compound & symmetry & case & functional & remark & result \\
\hline
an N vacancy near the interface of amorphous Al2O3 on amorphous Si3N4 & - & 1.2 Å into the amorphous Si3N4 from interface 2, at a site bonded to 3 Si & HISS & one site in one model; a metastable level in HSE06; the defect moves or rebonds away from this site; the same calculation in HSE06 missed its lab check & Fermi level above the amorphous Si3N4 VBM at which charge states +1 and 0 have equal formation energy 3.00 eV; Fermi level above the amorphous Si3N4 VBM at which charge states 0 and -1 have equal formation energy 2.67 eV \\
amorphous 4:1:1 indium-gallium-zinc oxide & - & O atom (bonded to 1 In, 1 Ga and 2 Zn; 2.55 Å from the defect) at an O vacancy holding one H (charge -1; as H on metal; the missing O was bonded to 3 In and 1 Zn; nearest metals In at 1.9 Å, Zn at 2.2 Å, In at 2.3 Å, In at 2.5 Å and Ga at 3.2 Å) & r2SCAN & not checked against measurements; a learned potential made the glass; it may ionize in a larger cell; metals trap two of the electrons, and in HSE06 such forms are almost never as stable as charge +1; without the cell's charged background, about 0.2 eV higher per unit of positive charge; with the core hole its sign may differ & O 1s BE shift (initial state only) vs. mean O BE of the defect-free film -0.07 eV; change in the atom's initial-state O 1s binding energy on introducing the defect 0.01 eV \\
gas-phase abstraction step Co(TMEDA)Cl2 + O → Co(CH3N(CH2)CH2CH2N(CH3)CH3)Cl2 + OH & - & tmeda: tetramethylethylenediamine & r2SCAN-D4//ωB97X-D3(BJ) & the same calculation in ωB97M-V missed its lab check on activation energies; the saddle lies below the separated products; spin-contaminated; a far lower saddle may exist & activation enthalpy at 298 K relative to the separated reactants on the doublet surface -149.2 kJ mol⁻¹ \\
Li+Ti co-substituted GaN in the zinc blende structure (cation site fractions: Li 8.33%, Ti 16.7%) & - & fully relaxed, single Ga36Ti8Li4N48 SQS & r2SCAN+rVV10 & - & effective CN of Ga 3.9; mean bond length around Ga 1.944 angstrom; effective CN of Li 3.8; mean bond length around Li 2.022 angstrom; effective CN of Ti 3.9; mean bond length around Ti 1.916 angstrom \\
C & Fd-3m & Ag on C's site, charge -2, spin 1/2, about Cs symmetry, nucleus: Ag with 12 C at 1.90 to 2.59 Å, part of the defect, 1.91 Å from the atom with the most spin & PBEsol on HSE06 geometries & - & spin-up minus spin-down electron count in the atom's Voronoi cell 0.211 electrons \\
monoclinic InGaZnO4 & P2/m & N_O-Li_Zn complex, no cation disorder, O site with first shell of 2 Ga + 2 Zn at mean distance 2.03 Å, net spin moment 1 μB in charge state +1 and 0 μB in charge state 0 & DD-r2SCAN & one charge is never the lowest (negative U) & trap level Et − Ev (+1/0) 2.20 eV; trap depth Ec − Et (+1/0) 1.89 eV \\
Ni(CH2CHCH2)Cp adsorbed on Al/Ni-terminated NiAl(110) precovered with 5.3 CH3 per nm² & - & 0.94 nm² of surface per periodic cell & rev-vdW-DF2 & - & r_max(Ni–C), adsorbate-internal bonds 2.15 angstrom; largest C-C bond length inside the adsorbate 1.45 angstrom \\
the transition state of the gas-phase protolysis Ti(CH3)Cl3 + HI → TiCl3I + CH4 & - & singlet path & ωB97X-D3(BJ) & - & imaginary frequency magnitude 386 cm-1; Ti···H separation in the additional bonding contact between the reactants 2.10 angstrom; Mayer bond order of the additional Ti–H bond between the two reactants 0.13; Σq_Hirshfeld (atoms of reactant 1) -0.06 e \\
O_i near the a-HfO2/a-InGaZnO4 interface & - & in a-InGaZnO4, 5.9 Å from interface 2, bonded to 1 In, 1 O and 1 Zn for q = 0, to 1 Ga, 1 In and 1 Zn for q = -2 & r2SCAN & one site in one model; a metastable level in HSE06; the glass itself may hold the carrier; its depth differs with its charge; the same calculation in HSE06 missed its lab check & Fermi level above the amorphous InGaZnO4 VBM at which charge states 0 and -1 have equal formation energy 1.15 eV; Fermi level above the amorphous InGaZnO4 VBM at which charge states -1 and -2 have equal formation energy 0.68 eV \\
amorphous 1:3:6 indium-gallium-zinc oxide & - & Zn atom (neighbours O at 1.95, 1.97, 2.00 and 2.12 Å; nearest metal Zn at 2.82 Å; 4.72 Å from the defect) at an O vacancy holding one H (charge 0; as H on metal; the missing O was bonded to 1 In, 2 Ga and 1 Zn; nearest metals Zn at 1.7 Å, Ga at 1.9 Å, Ga at 2.3 Å, In at 2.7 Å and Ga at 3.2 Å) & r2SCAN & not checked against measurements; a learned potential made the glass; it may ionize in a larger cell; the isotropic part lacks core polarization; this form is never the stable one in HSE06 & isotropic ⁶⁷Zn hyperfine coupling constant 35.3 MHz; smallest-magnitude principal component of the zinc-67 hyperfine interaction 30.0 MHz; intermediate-magnitude principal value of the ⁶⁷Zn hyperfine tensor 32.3 MHz; largest-magnitude principal value of the ⁶⁷Zn hyperfine tensor 43.5 MHz \\
CoSi & P213 & I migration by the interstitial mechanism, at rest I takes a site of Si and pushes that atom out, at the highest saddle for diffusion in three dimensions, I next to 4 Co and 2 Si, host Co/Si displaced off the lattice sites & r2SCAN & rough, from a coarse k-mesh & defect relaxation volume 38.2 Å3 \\
proton dissociation step [RhCl(H2O)5]^2+ <=> [RhCl(OH)(H2O)4]^+ + H^+ in water & - & - & r2SCAN-D4/SMD//B3LYP-D4 with 12 explicit outer waters & the same calculation in ωB97M-V/SMD missed its lab check; the method's mean absolute error on like measurements is 2.6 log units & acid ionization constant (pK_a) at 25 °C -0.8 \\
the gas-phase ligand exchange HfF4 + SiCl(CH3)3 → HfClF3 + SiF(CH3)3 & - & - & PBE0-D3(BJ)//ωB97X-D3(BJ) & not checked against measurements & activation enthalpy at 298 K relative to the separated reactants on the singlet surface 36.1 kJ mol⁻¹ \\
hydroxylated rutile SnO2(110) with surface densities of 4.7 terminal and 4.7 bridging OH per nm² & - & O atom (in CH3O3S; bonded to S; accepting an H bond from O; one of 2 alike) of the adsorbed product of the step OH* + MeSO3H → O3SMe* + H2O, θ = 0.78 nm⁻² & HSE06 ΔSCF on r2SCAN+rVV10 geometries & not checked against measurements; the product may have lower forms & O 1s core-electron binding energy (CEBE) shift referenced to O attached to S in an isolated CH3SO3H molecule -1.40 eV \\
luzonite-type Ga0.75Al0.25As & - & Pd_i, ordered alloy & DD-RSH-CAM & a lower state may be missing; this method missed its lab check on levels & no-phonon line energy for electron trapping by the defect in charge state +1 1.71 eV; Franck-Condon shift dFC for capture of an electron by a center of charge +1 0.14 eV; ⟨ħω⟩ (e⁻ capture, initial q = +1) 30 meV; classical activation energy for non-radiative electron capture by a centre of charge +1 4.51 eV; luminescence peak if a centre of charge +1 captures an electron radiatively 1.58 eV; full width at half maximum of the emission band at 300 K for electron capture at charge +1 0.21 eV \\
Ti(CH3CH(CH3)O)4 adsorbed on Si-terminated C54-TiSi2(111) precovered with 3.3 N(CH3)2 per nm² & - & 1.82 nm² cell & r2SCAN+rVV10//rev-vdW-DF2 & the same calculation in rev-vdW-DF2 missed its lab check on clean surfaces & ΔE_ads (negative for stable adsorption) -0.89 eV \\
hexagonal BN & - & O_N-B_N complex, at the measured lattice, charge 0, spin 1/2, about C1 symmetry, nucleus: N with 3 B at 1.44 to 1.45 Å, 3.25 Å from the atom with the most spin & r2SCAN on HSE06 geometries & - & CQ(¹⁴N) -0.05 MHz; spin-up minus spin-down electron count in the atom's Voronoi cell 0.018 electrons \\
Rh(111) (clean) & - & loss peak (mostly the umbrella of CH3 bonded to two Rh) in the infrared difference spectrum (after less before, reacting groups only, field normal to the surface, 20 cm-1 line width) of the step Me* + H* → CH4 (earlier: CH4 dissociates at a bond to H), cell covering 1.0 square nanometres & r2SCAN+rVV10 & not checked against measurements; the product may have lower forms & decrease in IR intensity per cell (single-line equivalent, matched by peak height) 3.2 km/mol \\
β-Ga2O3 & - & Se_O, oxygen site having 3 gallium neighbours, mean distance 1.91 Å, excess of spin-up over spin-down worth 0 μB at charge +2 and 1 μB at charge +1 & HISS & a lower electronic state was found; one charge is never the lowest (negative U); such values missed their lab check & vertical optical emission energy, conduction band to defect, charge +2 before capture 0.29 eV \\
clean (-111)-oriented monoclinic HfO2 surface & - & N atom (bonded to 2 C and Sn; one of 2 alike) of intact adsorbed Sn(NMe2)4, θ = 0.76 nm⁻² & PBEsol ΔSCF on r2SCAN+rVV10 geometries & its lab check passed, but had no case like this & N 1s core-level binding energy (CLBE, from the surface's pre-adsorption vacuum level, aligned to one measured peak) 402.61 eV \\
a-SiO2 surface at a coverage of 4.1 OH/nm² & - & band of the bend of CH bonded to two C and Hf (mixed with the C-C stretch of CH bonded to two C and Hf; antisymmetric deformation of CH3 bonded to N; the highest in wavenumber of 6 such; 3 modes per cell) at the reacting site before the step O-H* + (O)2Hf(C5H5)(NMe2)* → (O)3Hf(C5H5)* + HNMe2 (earlier: HfCp(NMe2)3 binds at O-H and loses NMe2 as HNMe2, then the grafted group loses NMe2 as HNMe2 to another O-H), cell covering 1.5 square nanometres & PBEsol & not checked against measurements; one small patch, and a learned potential made the glass; rough, from few k-points & total in-plane IR intensity per cell (both components added) 17 km/mol \\
bare Si(100), with buckled dimers (p(2×2)) & - & reaction SiH(NMe2)3 → SiH(NMe2)2* + NMe2* (dissociative adsorption), 1.18 nm² cell & transition-state theory on HSE06-D3(BJ)//r2SCAN+rVV10 & r2SCAN+rVV10 missed its lab check on barriers & log10(k/s⁻¹) from the adsorbed state at 100 °C 5.5; log10(k/s⁻¹) from the adsorbed state at 200 °C 7.1; log10(k/s⁻¹) from the adsorbed state at 300 °C 8.1; log10(k/s⁻¹) from the adsorbed state at 400 °C 8.9 \\
amorphous InZnO_x (In/Zn = 1/3) & - & O atom (bonded to 1 In and 3 Zn at 1.97 to 2.22 Å), non-defective cell, melt-quench realization 6 & r2SCAN with semicore states & such values missed their lab check; a learned potential made the glass & oxygen-17 quadrupolar coupling C_Q -2.82 MHz \\
cubic TiC & Fm-3m & Rh in solid solution, chemical potentials bounded by the elemental phases or spontaneous vacancy formation, competing compounds not considered & RPBE on r2SCAN geometries & the same calculation in r2SCAN missed its lab check; this route is in doubt & Ti-rich equilibrium activation enthalpy of diffusion via V_Ti, with its most stable site as the zero of energy 8.40 eV; C-rich equilibrium activation enthalpy of diffusion via V_Ti, with its most stable site as the zero of energy 7.90 eV \\